Calculated properties

Crystal, Space group, Case, Functional, Remark, Result
α-cristobalite SiO2(101) with 4.9 single silanols per nm², -, "band of the skeletal bend at CH bonded to two C and Hf (mixed with the bend of CH bonded to two C and Hf; skeletal bend at Hf bonded to 10 C, Cl and O; the higher in wavenumber of 2 such; 4 modes per cell) at the reacting site before the step O-Hf(C5H5)2Cl* + H2O → O-Hf(C5H5)2(OH)* + HCl (earlier: HfCp2Cl2 binds at O-H and loses Cl as HCl), 1.6 nm² cell", rev-vdW-DF2, such values missed their lab check in r2SCAN+rVV10, harmonic wavenumber (intensity-weighted mean) 834 cm-1
an extra Co atom in amorphous SnO2, -, "charge +3, mean over cells", r²SCAN, a learned potential made the glass, Bader charge of Co (at the transition state of migration) 1.56 e; net spin moment (at the transition state of migration) 3 μB; distance from Co to its nearest atom (at the transition state of migration) 1.81 Å; strain energy of the glass (at the transition state of migration) 5.73 eV
Ti–N bond breaking by H2PO4⁻(aq) in the Ti(OH)3-NHTi(OH)3 cluster model of an oxidized Ti nitride surface, -, "1 M etchant, 3 more waters treated explicitly, bond from the metal to the incoming group forms first", r2SCAN-D4/SMD//B3LYP-D4, "this method missed its lab check; includes the metal's uptake of water; the metal may hold too few waters; forms with a further bridge, which can be much lower, were left out", Gibbs energy of the product complex relative to the separated reactants (25 °C) -119.3 kJ/mol
gaseous GeFBr2, -, name: dibromofluorogermyl radical, binary-encounter-Bethe (BEB) theory on G0W0 levels//ωB97X-D3(BJ), not checked against measurements, total electron-impact ionization cross section at 70 eV 12.3 Å²; total electron-impact ionization cross section at 100 eV 11.7 Å²; total electron-impact ionization cross section at 200 eV 9.08 Å²; total electron-impact ionization cross section at 500 eV 5.24 Å²; total electron-impact ionization cross section at 1000 eV 3.15 Å²
chlorine-passivated Si0.5Ge0.5(100)-2×1 surface with a single Cl bonded to every dimer atom, -, "etch step (*Si)SiCl3 + *Ge-Cl → *Si-*Ge + SiCl4(g), where the two that stay were already bonded before the step (SiCl4 leaving, with a neighbour's Cl; once the site has reacted with 2 Cl2), reactant geometry at the Si center: r(Si-Cl) = 2.05, 2.05, 2.06 Å, r(Si-Si) = 2.46 Å, the 2.46 Å bond dissociates, in-plane cell area 1.22 nm²", transition-state theory on HSE06-D3(BJ)//r2SCAN+rVV10, r2SCAN+rVV10 missed its lab check on barriers; includes the strain of a crowded layer; one random arrangement of the alloy, log10 of the rate constant of crossing the barrier in s⁻¹ (25 °C) 1.9; log10 of the rate constant of crossing the barrier in s⁻¹ (250 °C) 7.0; log10 of the rate constant of crossing the barrier in s⁻¹ (600 °C) 9.8
O vacancy with 2 La in place of 2 Hf beside it near the interface of amorphous HfO2 on monolayer WS2, -, 1.1 Å from interface 1 on the amorphous HfO2 side, HISS, one site in one model; a nearby site is lower; a lower state of another sort isn't counted; involves a charge at which the stack's own anions bond to each other; the same calculation in HSE06 missed its lab check, transition level above valence band of monolayer WS2 (+2/0) 0.12 eV
amorphous In-Ga oxide (In:Ga = 1:2), -, "Ga atom (bonded to 4 O at 1.83 to 1.87 Å) (the lower in coupling of 2 such), defect-free, quenched sample 6", r²SCAN, such values missed their lab check; a learned potential made the glass, quadrupole coupling C_Q of ⁷¹Ga -13.0 MHz; field-gradient asymmetry η 0.67
molybdenum phosphide MoP, P-6m2, "palladium diffusion by exchange with a vacancy, occupying the P lattice site, associated with a missing P atom", PBEsol on r2SCAN geometries, the same calculation in r2SCAN missed its lab check, activation energy of diffusion at a fixed vacancy concentration 1.69 eV
single In atom on freestanding 1H-phase WSe2 monolayer with both Se atoms removed from each of two neighbouring columns, -, -, rev-vdW-DF2 on r2SCAN+rVV10 geometries, the same calculation in r2SCAN+rVV10 missed its lab check, energy relative to an adatom on the pristine sheet (at its deepest site) -1.43 eV
cristobalite-like GeSe2, I-42d, "tantalum at an interstitial site, under the most favourable growth conditions for the dopant, Δμ_Ta = -1.97 eV relative to the elemental phase", r2SCAN+rVV10 with HSE06 band edges, a lower state may be missing; the defect may not keep this charge in a larger cell; an unsure finite-size correction; not checked against measurements, formation energy with Fermi level at valence band top (charge +4) 1.25 eV; formation energy with Fermi level at valence band top (charge -5) 13.73 eV
gas-phase dissociative ionization e⁻ + GaBr3(NCMe) → GaBr2(NCMe)⁺ + Br + 2 e⁻, -, NCMe: acetonitrile, CCSD(T)//ωB97X-D3(BJ), not checked against measurements, thermochemical threshold energy at 0 K 9.99 eV
sapphire (Al2O3), -, "substitutional tantalum impurity at the aluminum site, charge +1, spin 1/2, about C1 symmetry, nucleus: Al with 6 O at 1.84 to 1.98 Å, 3.29 Å from the atom with the most spin", PBEsol on HSE06 geometries, -, quadrupole coupling eQVzz/h of ²⁷Al 2.29 MHz; net spin on the atom (in its Voronoi cell) 0.006 electrons
TiN, Fm-3m, "C trapped at a vacancy of Ti, C next to 1 N, host N displaced off the lattice sites, including the vacancy's formation, C taken from diamond, removed Ti referred to the pure element", PBEsol on rescaled r2SCAN geometries, not checked against measurements, solution energy (without zero-point energy) 8.11 eV
non-crystalline In2O3, -, "O atom (neighbours In at 2.07 Å (which has 4 O), In at 2.11 Å (5 O), In at 2.14 Å (5 O); 2.1 Å from the defect) at an O vacancy (charge +2; the missing O was bonded to 4 In; nearest metals In at 2.2 Å, In at 2.6 Å, In at 2.7 Å, In at 2.8 Å and In at 3.6 Å)", r²SCAN, "not checked against measurements; a learned potential made the glass; includes a lasting rearrangement of the glass; without the cell's charged background, about 0.2 eV higher per unit of positive charge; with the core hole its sign may differ", initial-state O 1s binding-energy shift (relative to its element's mean in the defect-free film) 0.56 eV; initial-state O 1s binding-energy shift (relative to the same atom without the defect) 0.74 eV
ZrN, Fm-3m, "Ga on N's site, rich limits set by the pure elements or spontaneous vacancies, ignoring other compounds", optB86b-vdW on r2SCAN geometries, not checked against measurements, "solution energy (Zr-rich, Ga from bulk Ga) 3.11 eV; solution energy (N-rich, Ga from bulk Ga) 5.93 eV"
cubic Y2O3, -, "oxygen interstitial adjacent to an oxygen interstitial, charge -2, C1 symmetry, atom: the defect's O nearest to O, with 1 O and 3 Y as neighbours", r²SCAN, -, "single-atom (Einstein) wavenumber (stiffest axis, with all other atoms held) 670 cm-1; single-atom (Einstein) wavenumber (middle axis, with all other atoms held) 509 cm-1; single-atom (Einstein) wavenumber (softest axis, with all other atoms held) 280 cm-1"